DFT results

* SnO2 glass, one He atom, at one cell's bottleneck, in a ring of 4 Sn and 4 O atoms, centred 1.56 Å from the nearest atom of the undisturbed glass, closest contacts He to O 1.96 Å and He to O 1.98 Å: r²SCAN on r²SCAN+rVV10 geometries (remark: not checked against measurements; a learned potential made the glass) E_a for permeation (highest transition state on the easiest route through the glass vs. the free gas) 1.87 eV, activation energy for diffusion, from the most stable site to the top of the easiest path through the glass 1.37 eV
* amorphous In2O3, one He atom, at one cell's bottleneck, in a ring of 3 In and 3 O atoms, centred 1.82 Å from the nearest atom of the undisturbed glass, closest contact He to O 2.03 Å: r²SCAN+rVV10 (remark: not checked against measurements; a learned potential made the glass) E_a for permeation (highest transition state on the easiest route through the glass vs. the free gas) 1.80 eV, activation energy for diffusion, from the most stable site to the top of the easiest path through the glass 1.73 eV, ZPE correction to the permeation barrier 0.09 eV
* amorphous TiSi2O6, one CO2 molecule: r²SCAN on r²SCAN+rVV10 geometries (remark: not checked against measurements; a learned potential made the glass; for the intact gas, which may also react with the glass; in some cells counted from a lower form of the glass) median E_a for permeation (highest transition state on the easiest route through the glass vs. the free gas, n = 5 cells) 1.19 eV, median E_a for diffusion (highest transition state on the easiest route through the glass vs. the most stable site, n = 5 cells) 1.46 eV
* As2Se3 glass, one H2 molecule, at the migration bottleneck of one glass model, centred 1.52 Å from the nearest atom before gas insertion, tightest contact 2.63 Å from guest H to host Se: r²SCAN+rVV10 (remark: not checked against measurements; a learned potential made the glass) E_a for permeation (highest transition state on the easiest route through the glass vs. the free gas) 0.29 eV, activation energy for diffusion, from the most stable site to the top of the easiest path through the glass 0.38 eV, ZPE correction to the permeation barrier 0.07 eV
* GeSe2 glass, one CO molecule, at the migration bottleneck of one glass model, centred 2.36 Å from the nearest atom before gas insertion, tightest contact 3.06 Å from guest O to host Se: rev-vdW-DF2 on r²SCAN+rVV10 geometries (remark: not checked against measurements; a learned potential made the glass; one of the path's saddles is unconfirmed, so the barrier may be too low) E_a for permeation (highest transition state on the easiest route through the glass vs. the free gas) 0.55 eV, activation energy for diffusion, from the most stable site to the top of the easiest path through the glass 0.85 eV
* amorphous SiO2 network averaging 1/6 OH group per Si atom (model stoichiometry Si36O75H6), one NH3 molecule, at the migration bottleneck of one glass model, centred 2.04 Å from the nearest atom before gas insertion, tightest contact 2.18 Å from guest H to host O: PBE0-D3(BJ) on r²SCAN+rVV10 geometries (remark: not checked against measurements; the glass is a bond-switching model; one of the path's saddles is unconfirmed, so the barrier may be too low; a lower path may be missing) E_a for permeation (highest transition state on the easiest route through the glass vs. the free gas) -0.12 eV, activation energy for diffusion, from the most stable site to the top of the easiest path through the glass 0.71 eV
* MgAl2O4 glass, one Ar atom, at one cell's bottleneck, in a ring of 4 Al, 1 Mg and 5 O atoms, centred 1.12 Å from the nearest atom of the undisturbed glass, closest contact Ar to Al 2.24 Å: r²SCAN+rVV10 (remark: not checked against measurements; a learned potential made the glass; bonds of the glass change; a lower path may be missing) E_a for permeation (highest transition state on the easiest route through the glass vs. the free gas) 4.10 eV, activation energy for diffusion, from the most stable site to the top of the easiest path through the glass 3.40 eV, ZPE correction to the permeation barrier 0.04 eV
* Al3O3N glass, one N2 molecule, at one cell's bottleneck, in a ring of 5 Al, 1 N and 4 O atoms, centred 0.92 Å from the nearest atom of the undisturbed glass, closest contact N to O 2.19 Å: PBE0-D3(BJ) on r²SCAN+rVV10 geometries (remark: not checked against measurements; a learned potential made the glass; bonds of the glass change; for the intact gas, which may also react with the glass; the gas is partly an ion, which semilocal DFT favours; one of the path's saddles is unconfirmed, so the barrier may be too low) E_a for permeation (highest transition state on the easiest route through the glass vs. the free gas) 4.30 eV, activation energy for diffusion, from the most stable site to the top of the easiest path through the glass 2.67 eV
* MgSiO3 glass, one N2 molecule, at the migration bottleneck of one glass model, centred 1.95 Å from the nearest atom before gas insertion, tightest contact 2.28 Å from guest N to host O: r²SCAN+rVV10 (remark: not checked against measurements; a learned potential made the glass; bonds of the glass change; a lower path may be missing) E_a for permeation (highest transition state on the easiest route through the glass vs. the free gas) 2.66 eV, activation energy for diffusion, from the most stable site to the top of the easiest path through the glass 2.38 eV, ZPE correction to the permeation barrier 0.07 eV
* Y2O3 glass, one He atom, at one cell's bottleneck, in a ring of 3 Y and 3 O atoms, centred 1.77 Å from the nearest atom of the undisturbed glass, closest contact He to O 2.06 Å: r²SCAN on r²SCAN+rVV10 geometries (remark: not checked against measurements; a learned potential made the glass; bonds of the glass change; counted from a lower form of the glass) E_a for permeation (highest transition state on the easiest route through the glass vs. the free gas) 1.68 eV, activation energy for diffusion, from the most stable site to the top of the easiest path through the glass 1.38 eV
* Al2SiO5 glass, one Kr atom, at one cell's bottleneck, in a ring of 4 Al, 2 Si and 6 O atoms, centred 1.93 Å from the nearest atom of the undisturbed glass, closest contact Kr to O 2.62 Å: r²SCAN on r²SCAN+rVV10 geometries (remark: not checked against measurements; a learned potential made the glass; bonds of the glass change; one of the path's saddles is unconfirmed, so the barrier may be too low) E_a for permeation (highest transition state on the easiest route through the glass vs. the free gas) 3.49 eV, activation energy for diffusion, from the most stable site to the top of the easiest path through the glass 2.63 eV
* borosilicate glass with four B to 15 Si (modelled as Si30B8O72), one HF molecule: r²SCAN on r²SCAN+rVV10 geometries (remark: not checked against measurements; the glass is a bond-switching model; in some cells one of the path's saddles is unconfirmed, so the barrier may be too low) median E_a for permeation (highest transition state on the easiest route through the glass vs. the free gas, n = 5 cells) 0.13 eV, median E_a for diffusion (highest transition state on the easiest route through the glass vs. the most stable site, n = 5 cells) 0.62 eV
* OSG network (SiCOH) of composition Si22C22O33H66 with as many CH3 groups as silicon atoms, one Kr atom, at the migration bottleneck of one glass model, centred 1.96 Å from the nearest atom before gas insertion, tightest contact 2.66 Å from guest Kr to host H: r²SCAN+rVV10 (remark: not checked against measurements; the glass is a bond-switching model) E_a for permeation (highest transition state on the easiest route through the glass vs. the free gas) 0.69 eV, activation energy for diffusion, from the most stable site to the top of the easiest path through the glass 0.84 eV, ZPE correction to the permeation barrier 0.01 eV
* ZnSnO3 glass, one H2 molecule, at the migration bottleneck of one glass model, centred 1.52 Å from the nearest atom before gas insertion, tightest contact 1.85 Å from guest H to host O: PBE0-D3(BJ) on r²SCAN+rVV10 geometries (remark: not checked against measurements; a learned potential made the glass; bonds of the glass change; for the intact gas, which may also react with the glass; one of the path's saddles is unconfirmed, so the barrier may be too low; a lower path may be missing) E_a for permeation (highest transition state on the easiest route through the glass vs. the free gas) 1.58 eV, activation energy for diffusion, from the most stable site to the top of the easiest path through the glass 1.46 eV
* InGaZnO4 glass, one Ar atom, at one cell's bottleneck, in a ring of 3 Ga, 1 In, 1 Zn and 5 O atoms, centred 1.09 Å from the nearest atom of the undisturbed glass, closest contact Ar to O 2.53 Å: PBE0-D3(BJ) on r²SCAN+rVV10 geometries (remark: not checked against measurements; a learned potential made the glass; bonds of the glass change; a lower path may be missing; the top is approximate, as no saddle converged) E_a for permeation (highest transition state on the easiest route through the glass vs. the free gas) 4.22 eV, activation energy for diffusion, from the most stable site to the top of the easiest path through the glass 2.79 eV
* Y2Si2O7 glass, one Ar atom: rev-vdW-DF2 on r²SCAN+rVV10 geometries (remark: not checked against measurements; a learned potential made the glass; in some cells one of the path's saddles is unconfirmed, so the barrier may be too low, or a lower path may be missing) median E_a for permeation (highest transition state on the easiest route through the glass vs. the free gas, n = 5 cells) 3.70 eV, median E_a for diffusion (highest transition state on the easiest route through the glass vs. the most stable site, n = 5 cells) 3.00 eV
* organosilicate glass (SiCOH) with 25% of the bridging O atoms replaced by CH2 (Si32C16O48H32 supercell), one NH3 molecule, at one cell's bottleneck, in a ring of 10 Si, 3 C and 7 O atoms, centred 2.07 Å from the nearest atom of the undisturbed glass, closest contact H to O 1.94 Å: r²SCAN on r²SCAN+rVV10 geometries (remark: not checked against measurements; the glass is a bond-switching model) E_a for permeation (highest transition state on the easiest route through the glass vs. the free gas) 0.51 eV, activation energy for diffusion, from the most stable site to the top of the easiest path through the glass 0.80 eV
* amorphous La2Si2O7, one triplet O2 molecule, at one cell's bottleneck, centred 1.36 Å from the nearest atom of the undisturbed glass, closest contact O to O 2.51 Å: rev-vdW-DF2 on r²SCAN+rVV10 geometries (remark: not checked against measurements; a learned potential made the glass; bonds of the glass change; the search can miss sites where the gas takes an electron or reacts; a lower path may be missing) E_a for permeation (highest transition state on the easiest route through the glass vs. the free gas) 2.15 eV, activation energy for diffusion, from the most stable site to the top of the easiest path through the glass 2.15 eV
* GeO2 glass, one Ar atom, at one cell's bottleneck, in a ring of 7 Ge and 7 O atoms, centred 2.36 Å from the nearest atom of the undisturbed glass, closest contact Ar to O 2.77 Å: r²SCAN on r²SCAN+rVV10 geometries (remark: not checked against measurements; a learned potential made the glass) E_a for permeation (highest transition state on the easiest route through the glass vs. the free gas) 0.78 eV, activation energy for diffusion, from the most stable site to the top of the easiest path through the glass 0.84 eV
* amorphous Zr2Al2O7, one N2 molecule: r²SCAN on r²SCAN+rVV10 geometries (remark: not checked against measurements; a learned potential made the glass; for the intact gas, which may also react with the glass; in some cells the gas is partly an ion, which semilocal DFT favours, or one of the path's saddles is unconfirmed, so the barrier may be too low, or a lower path may be missing, or the barrier is only a lower bound for its path) median E_a for permeation (highest transition state on the easiest route through the glass vs. the free gas, n = 5 cells) 5.34 eV, median E_a for diffusion (highest transition state on the easiest route through the glass vs. the most stable site, n = 5 cells) 3.72 eV
* silicon-rich a-SiN:H ([H] = 13 at.%, cell composition Si52N56H16), one N2 molecule: PBE0-D3(BJ) on r²SCAN+rVV10 geometries (remark: not checked against measurements; the glass is a bond-switching model; for the intact gas, which may also react with the glass; may be too low, as a cell with no path isn't counted; in some cells the gas reacts beyond the saddle, or the gas is partly an ion, which semilocal DFT favours) median E_a for permeation (highest transition state on the easiest route through the glass vs. the free gas, n = 3 cells) 4.31 eV, median E_a for diffusion (highest transition state on the easiest route through the glass vs. the most stable site, n = 3 cells) 4.47 eV
* Ta2O5 glass, one Ne atom, at one cell's bottleneck, in a ring of 5 Ta and 5 O atoms, centred 1.5 Å from the nearest atom of the undisturbed glass, closest contact Ne to O 2.29 Å: r²SCAN on r²SCAN+rVV10 geometries (remark: not checked against measurements; a learned potential made the glass; the top is approximate, as no saddle converged) E_a for permeation (highest transition state on the easiest route through the glass vs. the free gas) 1.31 eV, activation energy for diffusion, from the most stable site to the top of the easiest path through the glass 1.26 eV
* a-SiOₓ (x = 1.5, Si44O66 model), one N2 molecule, at one cell's bottleneck, in a ring of 6 Si and 6 O atoms, centred 1.96 Å from the nearest atom of the undisturbed glass, closest contact N to O 2.44 Å: PBE0-D3(BJ) on r²SCAN+rVV10 geometries (remark: not checked against measurements; the glass is a bond-switching model) E_a for permeation (highest transition state on the easiest route through the glass vs. the free gas) 1.71 eV, activation energy for diffusion, from the most stable site to the top of the easiest path through the glass 2.04 eV
* amorphous CaMgSi2O6, one He atom, at one cell's bottleneck, in a ring of 2 Mg, 3 Si and 5 O atoms, centred 1.86 Å from the nearest atom of the undisturbed glass, closest contact He to O 2.12 Å: r²SCAN+rVV10 (remark: not checked against measurements; a learned potential made the glass) E_a for permeation (highest transition state on the easiest route through the glass vs. the free gas) 1.05 eV, activation energy for diffusion, from the most stable site to the top of the easiest path through the glass 0.96 eV, ZPE correction to the permeation barrier 0.07 eV
* a-SiOₓ (x = 1.75, Si40O70 model), one He atom, at one cell's bottleneck, in a ring of 8 Si and 8 O atoms, centred 2.39 Å from the nearest atom of the undisturbed glass, closest contact He to O 2.48 Å: r²SCAN on r²SCAN+rVV10 geometries (remark: not checked against measurements; the glass is a bond-switching model) E_a for permeation (highest transition state on the easiest route through the glass vs. the free gas) 0.11 eV, activation energy for diffusion, from the most stable site to the top of the easiest path through the glass 0.12 eV
* LaAlO3 glass, one Ne atom, at one cell's bottleneck, in a ring of 1 Al, 3 La and 4 O atoms, centred 1.43 Å from the nearest atom of the undisturbed glass, closest contact Ne to O 2.36 Å: r²SCAN on r²SCAN+rVV10 geometries (remark: not checked against measurements; a learned potential made the glass; bonds of the glass change; the top is approximate, as no saddle converged) E_a for permeation (highest transition state on the easiest route through the glass vs. the free gas) 2.24 eV, activation energy for diffusion, from the most stable site to the top of the easiest path through the glass 1.95 eV